Computed values

With r2SCAN+rVV10, we obtain for the (100) surface plane of AsTe (P2$_{1}$/c) an ionization potential of 4.83 eV.

With r²SCAN, we obtain for the (20$\bar{1}$) surface plane of ReFe$_{3}$O$_{8}$ (C2) an ionization potential of 6.81 eV.

Calculations on the (20$\bar{1}$) surface plane of ordered Ba$_{0.25}$Sr$_{0.75}$AgBi (C2/m) with r2SCAN+rVV10 yield an ionization potential of 2.72 eV.

With r2SCAN+rVV10, we obtain for the (111) surface plane of ordered Mg$_{3}$Sb$_{1.5}$P$_{0.5}$ (Ia$\bar{3}$) an ionization potential of 4.48 eV.